{"compound": "ZnIn2TeS3", "space_group": "P2/m", "method": "r²SCAN+rVV10", "shear modulus [GPa]": 18, "Young's modulus [GPa]": 47}
{"compound": "Sc5Cu4Ag", "space_group": "P4/mmm", "method": "r²SCAN+rVV10", "shear modulus [GPa]": 43, "Young's modulus [GPa]": 113}
{"compound": "CaZr2Ir2", "space_group": "I4/mmm", "method": "r2SCAN", "shear modulus [GPa]": 34, "Young's modulus [GPa]": 92}
{"compound": "Er2Au", "space_group": "Pnma", "method": "r2SCAN", "shear modulus [GPa]": 27, "Young's modulus [GPa]": 73}
{"compound": "Ni5SbTe2", "space_group": "I4/mmm", "method": "PBEsol", "shear modulus [GPa]": 33, "Young's modulus [GPa]": 81}
{"compound": "Sc3Ti5N8", "space_group": "R-3m", "method": "r²SCAN+rVV10", "shear modulus [GPa]": 197, "Young's modulus [GPa]": 475}
{"compound": "CsLaCdTe3", "space_group": "Cmcm", "method": "r²SCAN+rVV10", "shear modulus [GPa]": 12, "Young's modulus [GPa]": 29}
{"compound": "LiAg4In3", "space_group": "P-1", "method": "r2SCAN", "shear modulus [GPa]": 27, "Young's modulus [GPa]": 72}
{"compound": "InSn2As", "space_group": "I-42d", "method": "r²SCAN+rVV10", "shear modulus [GPa]": 23, "Young's modulus [GPa]": 60}
{"compound": "LaAgAs2", "space_group": "Pbcm", "method": "r2SCAN", "shear modulus [GPa]": 41, "Young's modulus [GPa]": 105}
{"compound": "RbNa8Ag4", "space_group": "I4/mmm", "method": "r2SCAN", "shear modulus [GPa]": 7, "Young's modulus [GPa]": 18}
{"compound": "FeCo8", "space_group": "I4/mmm", "method": "r2SCAN", "shear modulus [GPa]": 81, "Young's modulus [GPa]": 215}
{"compound": "Ta2NbPt3", "space_group": "Pmma", "method": "r2SCAN", "shear modulus [GPa]": 125, "Young's modulus [GPa]": 323}
{"compound": "Gd2Al3", "space_group": "Fdd2", "method": "r2SCAN", "shear modulus [GPa]": 44, "Young's modulus [GPa]": 109}
{"compound": "Zr4Al3C6", "space_group": "P6_3/mmc", "method": "r2SCAN", "shear modulus [GPa]": 167, "Young's modulus [GPa]": 396}
{"compound": "MoZn5", "space_group": "Immm", "method": "r2SCAN", "shear modulus [GPa]": 68, "Young's modulus [GPa]": 174}